DFT results

binary-encounter-Bethe (BEB) theory on Hartree-Fock orbitals with an ωB97M-V threshold run on gaseous CoCl2(AsH3), name: (arsine)dichlorocobalt (remark: not checked against measurements; Hartree-Fock's electronic state may differ from DFT's) finished: maximum total electron-impact ionization cross section = 13.8 Å², peak position of the electron-impact ionization cross section = 70 eV
r2SCAN+rVV10 run on NiAl(110) surface carrying 13.0 adsorbed oxygen atoms per nm², with no adsorbates beforehand, removal of one surface atom as AlO(g), cell area 0.92 nm² (remark: not checked against measurements; a rebuilt layer, which a real surface needn't reach; an upper bound; r2SCAN+rVV10's magnetism here may be an artefact) finished: ΔE_removal at the most favorable site found, with any ligands drawn from the surface = 7.75 eV
RPBE//rev-vdW-DF2 run on CO₂* → CO* + O* step on an Ru(0001) surface pre-dosed with 5.9 CO per nm², A = 1.02 nm² (remark: the reactant is unbound in this method, so this means little) finished: activation energy (E_a) relative to the adsorbed reactant state = 0.17 eV
rev-vdW-DF2 run on the reaction CH3C(CH)CH* → CH2C(CH)CH* + H* on Si-terminated hexagonal MoSi2(10-11) (remark: this method missed its lab check) finished: activation energy (E_a) relative to the adsorbed reactant state = 1.06 eV
PBE0-D3(BJ) run on gas-phase reaction Si(iBu)(NMe2)3 → Si(NMe2)3 + iBu finished: Si-C bond length to the leaving ligand in the reactant = 1.878 Å, total Wiberg-Mayer bond order to the leaving ligand = 0.83, relaxed force constant of the bond that breaks = 273 N/m, atoms-in-molecules (AIM) charge on the leaving ligand in the reactant = -0.71 e, electronic dissociation energy to frozen fragments = 418 kJ mol⁻¹
rev-vdW-DF2 run on HCOOH* dissociation to CHOH* + O* at the (111) surface of molybdenum (remark: not checked against measurements) finished: reaction energy with each species adsorbed separately = -0.54 eV
scalar-relativistic LDA run on Li + Cr system (two neutral atoms in free space), lowest electronic state found, relative to the separated-atom limit (remark: not checked against measurements) finished: pair interaction energy at an interatomic distance of 0.3 Å = 698.0 eV, pair interaction energy at an interatomic distance of 0.35 Å = 475.4 eV, pair interaction energy at an interatomic distance of 0.4 Å = 334.7 eV, pair interaction energy at an interatomic distance of 0.45 Å = 243.3 eV, pair interaction energy at an interatomic distance of 0.5 Å = 181.9 eV, pair interaction energy at an interatomic distance of 0.6 Å = 107.9 eV
rev-vdW-DF2 run on Ir(CH3C(O)CC(CH3)O)(acac)2 adsorbed on Ir(211), acac: acetylacetonate finished: shortest Ir-Ir bond length at the adsorbate/surface interface = 2.53 Å, shortest C–Ir bond length between adsorbate and surface = 2.14 Å, shortest O–Ir bond length between adsorbate and surface = 2.03 Å, longest C–C bond in the adsorbed species = 1.51 Å, longest intra-adsorbate Ir-O bond length = 2.06 Å, longest intra-adsorbate C-O bond length = 1.33 Å
r2SCAN on HSE06 geometries run on alpha-quartz silicon dioxide [P3₂21, no. 154], O self-interstitial paired with an O self-interstitial, charge 0, spin 1, about C1 symmetry, nucleus: O with 1 O at 1.20 Å, part of the defect, 1.2 Å from the atom with the most spin finished: ¹⁷O nuclear quadrupole coupling e²Qq/h = -9.02 MHz, spin density integrated over the atom's Voronoi cell = 0.921 electrons
LAK on r2SCAN geometries run on amorphous InGaZnO4 of low density (5.53 g/cm³), O atom (bonded to 3 In and 1 Zn; 3.03 Å from the defect) at an O vacancy (charge +2; the missing O was bonded to 3 In and 1 Ga; nearest metals Ga at 2.1 Å, In at 2.4 Å, In at 2.4 Å, In at 2.6 Å and In at 3.1 Å) (remark: such values missed their lab check; a learned potential made the glass; the sign means little, as η is near 1) finished: ¹⁷O quadrupolar coupling constant C_Q = 1.53 MHz
r2SCAN ΔSCF on r2SCAN+rVV10 geometries run on bare (100)-oriented silicon surface with asymmetric dimers in a primitive (2×2) pattern, C atom (bonded to 3 H and C; one of 2 alike) of intact adsorbed HNEt2, adsorbate coverage of 0.85 per nm² (remark: not checked against measurements) finished: core-level C 1s binding-energy shift (relative to C bonded to 3 H and C in gaseous HNEt2) = 0.12 eV, initial-state part of the C 1s shift (relative to C bonded to 3 H and C in gaseous HNEt2) = 1.72 eV, final-state (screening) part of the C 1s shift (relative to C bonded to 3 H and C in gaseous HNEt2) = -1.60 eV
r2SCAN run on O in the Σ5 (001) twist grain boundary of FCC Rh, 0.72 nm² per solute atom (remark: not checked against measurements) finished: free-surface segregation energy of an interstitial solute in bulk rhodium (Rh), solute at its post-cleavage position without relocation (negative if favourable) = -2.87 eV
r2SCAN run on a-InGaZnO (In:Ga:Zn = 1:2:1), metal with the most spin at an O vacancy holding one H (charge 0; with one electron trapped on metals) (remark: not checked against measurements; a learned potential made the glass; this method's Ga and In couplings were 30 to 70% too small in two measured radicals; the isotropic part lacks core polarization; such forms are almost never the stable ones; some sites may ionize in a larger cell) finished: isotropic ⁶⁹Ga hyperfine coupling (highest of 5 sites where that is Ga) = 2507 MHz, scatter (1σ) of the isotropic ⁶⁹Ga hyperfine coupling (over 5 sites where that is Ga) = 566 MHz
HSE06 on r2SCAN+rVV10 geometries run on free-standing (001) slab of polar orthorhombic (Pca21) HfO₂ with 6 cation layers, polar c direction, ε_∥ = +3% (biaxial), each 28 Å² cell carrying 1 extra OH⁻ on its positive surface and 1 extra H⁺ on its negative surface (remark: not checked against measurements; sensitive to the arrangement of H; the k-mesh can miss a band edge) finished: ionization energy I at the face with positive polarization charge = 7.59 eV, ionisation energy I of the surface with negative bound charge = 6.99 eV, electron affinity (positive polarization face) = 2.61 eV, electron affinity E_vac − E_C on the side with negative bound polarization charge = 2.01 eV, calculated bandgap energy (counting any surface states) = 5.0 eV
HSE06 on r2SCAN+rVV10 geometries run on Y_Zr–V_O pair at the 180° domain wall lying in the (010) plane of the polar o-phase (Pca2₁) of ZrO₂, for a complex in the +1 charge state at (0, 0, 0) and (0.25, -0.25, -0.25) of the nonpolar parent cell, one per 54 Å² of wall, 3-fold oxygen site, tetragonal distortion inverted, polar layers in registry, Pbca-like wall advancing as O moves through the cation plane (remark: not checked against measurements) finished: intrinsic domain-wall motion barrier (no defect) for the same wall area = 0.768 eV
one-shot HSE06 on r2SCAN+rVV10 orbitals and geometries run on free-standing (010) slab of polar orthorhombic (Pca21) Hf₀.₅Zr₀.₅O₂ with 6 cation layers, P ∥ c, alternating Hf/Zr planes, 2 HF(ads)/27 Å² on each face (remark: this method missed its lab check; sensitive to the arrangement of H; the k-mesh can miss a band edge) finished: bulk-referenced ionization potential (average of the two surfaces) = 8.68 eV
r2SCAN run on amorphous In-Ga-Zn oxide (In:Ga:Zn = 1:3:6), Zn atom (bonded to 5 O; 3.68 Å from the defect) at an O vacancy holding one H (charge -1; as H on metal; the missing O was bonded to 1 In, 1 Ga and 2 Zn; nearest metals Ga at 1.9 Å, Zn at 2.0 Å, Zn at 2.3 Å, In at 2.9 Å and Zn at 3.5 Å) (remark: not checked against measurements; a learned potential made the glass; it may ionize in a larger cell; metals trap two of the electrons, and in HSE06 such forms are almost never as stable as charge +1; without the cell's charged background, about 0.2 eV higher per unit of positive charge; with the core hole its sign may differ) finished: Zn 1s XPS binding energy shift (initial-state approximation) referenced to the mean of all Zn sites in the defect-free film = -0.01 eV, Zn 1s binding energy shift in the initial-state approximation, relative to the same atom without the defect = 0.08 eV
HSE06 run on a Si dangling bond (backed by three O) with added Cl near the interface of SiO2 on Si(110), 4.3 Å into the amorphous SiO2 from interface 2 (remark: one site in one model; the site was built around H, so may be tight; a lower structure may be missing; not checked against measurements) finished: binding energy of Cl relative to a free Cl atom (positive if bound), charge state 0 before and after binding = 4.67 eV, Cl binding energy with respect to the isolated atom, Fermi energy at the valence-band edge of Si (positive if binding is favourable) = 3.82 eV, energy required to remove Cl as a free atom with E_F at the center of the Si bandgap = 4.39 eV, binding energy relative to an isolated Cl atom with the Fermi level at the Si conduction band minimum (positive = bound) = 4.67 eV
r2SCAN+rVV10 run on adsorption system of WF₆ on hydroxylated ZrO₂(-111) (monoclinic phase), 4.5 bridging OH nm^-2, adsorbed as the whole molecule, 0.75 per square nanometre (remark: a bond of the surface opens) finished: deformation energy of the surface = 2.13 eV, adsorbate distortion energy = 4.74 eV, adsorbate-surface interaction energy relative to the deformed fragments = -9.73 eV, non-local van der Waals contribution to the adsorption energy = -0.51 eV
r2SCAN+rVV10 run on gallium- and fluorine-doped tetragonal ZrO₂ (space group P42/nmc) with Ga on 6.25% of the cation sites and F on 3.12% of the anion sites, no applied stress, one SQS realization with cell contents Zr₃₀Ga₂O₆₂F₂ finished: average effective coordination number of Ga = 4.0, average bond length of Ga = 1.887 Å, average effective coordination number of Zr = 6.4, average bond length of Zr = 2.141 Å, average effective coordination number of O = 3.1, average bond length of O = 2.121 Å
LAK on r2SCAN geometries run on a-InGaZnO (In:Ga:Zn = 3:1:2), In atom (bonded to 6 O; to 5 O without the defect; 3.91 Å from the defect) at interstitial H (charge -1; as H on metal; nearest metals Ga at 1.6 Å, In at 2.2 Å, Zn at 3.2 Å, Zn at 3.3 Å and Zn at 3.3 Å) (remark: such values missed their lab check, which had only other elements; a learned potential made the glass; usually not the lowest form at this charge) finished: C_Q(¹¹⁵In) = -188 MHz
ωB97M-V//ωB97X-D3(BJ) run on the gas-phase ion-pair formation e⁻ + Si2F6 → SiF3SiF2⁺ + F⁻ + e⁻, parent molecule: hexafluorodisilane (remark: not checked against measurements) finished: 0 K thermochemical threshold energy = 11.61 eV
HSE06 ΔSCF run on bilayer of a-Al₂O₃ on top of a-InGaZnO₄, In atom (bonded to 4 O at 2.07 to 2.25 Å; 2.3 Å from the defect's centre; 5.9 Å into the amorphous InGaZnO4 from the interface) at an O vacancy (charge +2; 6.4 Å into the amorphous InGaZnO4 from the interface) in a stack (remark: atoms' shifts narrowly missed their lab check; one small model of the interface; includes a wider rearrangement of the stack; atoms move off their sites; the defect has rebonded away from its first site) finished: In 3d chemical shift from the average binding energy in the bulk-like region of the amorphous InGaZnO₄ in the absence of the defect = 0.92 eV
transition-state theory on ωB97M-V//r2SCAN+rVV10 run on a-Al₂O₃ (7.2 OH/nm²), reaction Ru(tmm)(CO)3 → Ru(tmm)(CO)2* + CO (Ru(tmm)(CO)3 = tricarbonyl(trimethylenemethane)ruthenium) at a full inhibitor layer of bis(dimethylamino)dimethylsilane (bound by SiMe2(NMe2)2 + H* → SiC4H12N* + C2H7N; 1.8 per nm²), 1.11 nm² supercell, gas pressure 10 Pa (remark: not checked against measurements; from a constrained structure, not a true saddle; one patch of a glass that a learned potential made; the slab has a lower form; with estimated vibrations) finished: common logarithm of the forward reaction rate coefficient (per second, from the adsorbed state) at 250 °C = -8.9
r2SCAN run on a-In-Zn-O (In:Zn = 1:1) containing an O_i defect, at a site where it rests at charge 0 as a peroxide ion, with O bonded to Zn at 1.99 Å, Zn at 2.16 Å, In at 2.21 Å, and O bonded to Zn at 2.12 Å, Zn at 2.19 Å, In at 2.30 Å (remark: a learned potential made the glass; not checked against measurements, and a related check on crystals missed; a single hole may be bound too weakly; one site in one model) finished: correlation energy U = -0.18 eV
r2SCAN+rVV10 run on Br2 adsorbed on bare CoSi2(111), ending in a Si-Co-Si trilayer, coverage 0.91 per nm², reacted: split into 2 × Br (on Co and Si), 1 Br-Br bond opened finished: shortest bond from adsorbate Br to surface Co = 2.52 Å, shortest bond from adsorbate Br to surface Si = 2.35 Å
r2SCAN+SOC run on Li₂PdIn [F-43m, no. 216] (remark: not checked against measurements) finished: G/A (ballistic) across (001) = 0.845 ×10¹⁵ S/m², G/A (ballistic) across (110) = 0.807 ×10¹⁵ S/m², G/A (ballistic) across (111) = 0.831 ×10¹⁵ S/m², mean ballistic G/A, averaged over all planes = 0.826 ×10¹⁵ S/m²
r2SCAN+rVV10 run on amorphous Si₃N₄ with surface densities of 4.3 NH₂ and 4.3 NH per nm², reaction N-[C4H8O]* + Hf(NEtMe)4 → N-Hf(NEtMe)3* + [C4H8O]NEtMe* (Hf(NEtMe)4 = tetrakis(ethylmethylamido)hafnium) at a full inhibitor layer of butanal (bound by butanal → C4H8O*; 0.9 per nm²), supercell area of 1.16 nm² (remark: an unconfirmed saddle; one patch of a glass that a learned potential made; the slab has a lower form) finished: reacting C-N distance at the transition state (shorter of two) = 2.77 Å, d_long(C-N) of the reacting pairs at the TS = 3.22 Å, reacting Hf-N distance at the transition state (shorter of two) = 2.13 Å, d_long(Hf-N) of the reacting pairs at the TS = 2.26 Å
r2SCAN+rVV10//rev-vdW-DF2 run on SiCl₂* dissociation into SiCl* and Cl* on Si-terminated C54 TiSi₂(111) with 17.6 Si adatoms per nm², A = 1.36 nm² (remark: the same calculation in rev-vdW-DF2 missed its lab check on clean surfaces' barriers; the surface itself rearranges; the layer rearranges into a lower form than its reference; an adsorbed state may be short-lived; the layer has a lower arrangement that the search missed; the search may have missed a lower arrangement of the layer) finished: transition-state energy relative to the separately adsorbed products = 0.76 eV
HSE06 on r2SCAN geometries run on P63mc 4H-SiC with 2.78% Al occupancy of the C sublattice (1.3×10²¹ cm⁻³), periodic neutral impurity centers of 3m symmetry, pseudo-cubic site with a first shell of 4 Si, pristine r2SCAN lattice vectors, non-SOC calculation (remark: not checked against measurements; another form is close in energy, and other methods may prefer it; one dopant per cell can't show mixed charge states) finished: ratio of free-carrier concentration in the host bands to dopant concentration = 0.00
ωB97M-V//ωB97X-D3(BJ) run on gas-phase silylation Ru(EtCp)(dmpd) + SiH4 → Ru(EtCp)(SiH3) + Hdmpd, Hdmpd: 2,4-dimethyl-1,3-pentadiene, dmpd: 2,4-dimethylpentadienyl (remark: not checked against measurements; the saddle lies below the separated products) finished: activation enthalpy at 298 K relative to the separated reactants on the singlet surface = 28.7 kJ mol⁻¹
PBE0-D3(BJ)/SMD//B3LYP-D4 run on H₃O⁺-mediated Si–N bond hydrolysis in Si(OH)₃–N(CH₃)₂ (SiCN cluster model) in aqueous solution, explicit solvation by 3 further H2O, 1 mol dm⁻³ etchant, by an associative mechanism (remark: this method missed its lab check; the change with temperature is unreliable; ωB97M-V's Si-N barriers are far below those from measured etch rates) finished: log10(k_Eyring/s⁻¹) per bond at 80 °C with 1 mol/L etchant = 8.1, log10(k_Eyring/s⁻¹) per bond at 160 °C with 1 mol/L etchant = 9.1